Q: What does ωB97X-D3(BJ) give for the exchange reaction RuH2F3(g) + SiH4(g) → RuH3F2(g) + SiH3F(g)?
A: The interatomic distance R(Ru-H) of the newly created bond in the first product is 1.57 Å, the Mayer bond order of the new Ru-H bond in the first product is 0.68, the q_Ru (Hirshfeld, product 1) is 0.59 e, the Si-F bond length in the second product (bond formed by the reaction) is 1.61 Å, the Mayer bond order of the second product's new silicon–fluorine bond is 1.06 and the Hirshfeld charge of the silicon atom in the second product is 0.43 e.